compound; space group; system; expt.; theory; ΔH_f [eV atom⁻¹]
chalcopyrite BeCN₂; -; -; -; DFT-r2SCAN; -0.47
rhombohedral TlMg₂SbO₆; R3; -; -; r2SCAN+rVV10; -2.03
tetragonal AlBN₂; I4̄2d; -; -; DFT-HSE06; -1.16
AcCdIn; P63mc; -; -; r2SCAN+rVV10; -0.58
monoclinic Ti₇Pd₉Sb₉; C2; -; -; DFT-r2SCAN; -0.65
Ca2(O2)F2; C2/m; -; -; r2SCAN+rVV10; -3.15
tetragonal Sc₄TiN₅; I4/m; -; -; DFT-r2SCAN; -2.11
hexagonal RbH; P6₃/mmc; -; RbH (rock-salt, Fm-3m): formation enthalpy = -12 kcal/mol, or -0.26 eV/atom (298 K); DFT-r2SCAN; -0.24
tetragonal ZnBe₄S₅; I4̄; -; -; DFT-r2SCAN; -1.16
Heusler LuNi2Sn; Fm-3m; -; -; DFT-r2SCAN; -0.47
YTe3; Cmcm; -; -; DFT-r2SCAN; -1.06
rhombohedral Sc₃Zr₂N₄; R3̄m; -; -; DFT-r2SCAN; -1.87
orthorhombic ZnGaNbW₂O₈; Cmc2₁; -; -; DFT-HSE06; -1.99
KHg2NbMo2Te2Se4; Cm; -; -; r2SCAN+rVV10; -0.60
monoclinic CoNiP₄; C2/m; spin-paired calculation; -; DFT-r2SCAN; -0.47
rhombohedral ZrSnO₃; R3m; -; -; DFT-r2SCAN; -2.66
rhombohedral VCr₃Si; R3m; -; -; DFT-r2SCAN; -0.26
monoclinic Fe₂TiO₅; C2/c; -; Fe2TiO5 (pseudobrookite, Cmcm): formation enthalpy = -1753.5 kJ/mol, or -2.2717 eV/atom (298 K); r2SCAN+U; -2.27
orthorhombic BiInO₃; Pnma; -; -; HSEsol; -1.40
triclinic Cs₂Rb₈Cr₁₁Te₁₆; P1; -; -; DFT-r2SCAN; -0.73
orthorhombic CoNiPt; Imm2; -; -; DFT-r2SCAN; -0.10
orthorhombic LiAl₃Si₆; Cmmm; -; -; DFT-r2SCAN; 0.04
IrV3O8; Pmmm; -; -; r2SCAN+U; -2.08
cubic Sr₂TiWO₆; Fm3̄m; -; -; DFT-r2SCAN; -3.04
Li3SeF; Pm-3m; -; -; DFT-HSE06; -2.00
orthorhombic BeGeN₂; Pna2₁; -; -; r2SCAN+rVV10; -0.83
tetragonal AcHO; P4/nmm; -; -; DFT-r2SCAN; -2.32
triclinic Li₂W₄O₈I₃Br₇; P1̄; -; -; r2SCAN+rVV10; -1.49
MnP-type IrSi; Pnma; -; formation enthalpy = -134 kJ/mol, or -0.694 eV/atom (298 K); DFT-r2SCAN; -0.73
chrisstanleyite Ag₂Pd₃Se₄; -; -; -; DFT-HSE06; -0.39
orthorhombic ordered Mg₀.₇Zn₀.₃F₂; Pmn2₁; -; -; DFT-r2SCAN; -3.46
orthorhombic ScInMoO₆; Pbcn; -; -; r2SCANh; -2.48